DFT results

* near-interface Si dangling bond backbonded to 2 Si + 1 O, SiO2 on Si(001), model 3, 0.7 Å into the Si from interface 2, total charge 0, reaction: Si-H + H′2 → Si-H′ + HH′: HSE (remark: one path at one site in one model; the products have a lower arrangement; this method missed its lab check) product-state energy referenced to the isolated neutral passivated defect and gaseous H2 0.82 eV